First-principles data

compound	symmetry	functional	computed electronic band gap [eV]
Rb2Cu3NpF12	C2	HSE06	3.94
Rb2CoMnSe4	Fddd	HSE06	0.26
Ca5Sn3F	I4/mcm	HSE06	0.00
CaMn2B6	Immm	r²SCAN	0.00
Ag3RhF6	P2_1/c	HSE06	3.02
Mg2NiO3	P-3m1	HSE06	5.07
BaMgBiI	R-3m	HSE06	1.73
CsYP2Se5S2	C2	HSE06	2.36
NaCa2TcH6	Fm-3m	HSE06	3.05
AcGaZrO5	C2/c	HSE06	5.59
Gd4N2SeS2	C2/m	HSE06	2.15
Sc4CoGe8	Pmm2	r²SCAN	0.00
Ag3IrCl8	C222	HSE06	0.00
Ra2VBr6	P21/c	HSE06	4.15
ZnSO4·H2O	C2/c	HSE06	6.63
CsGaBiH	P3m1	HSE06	0.34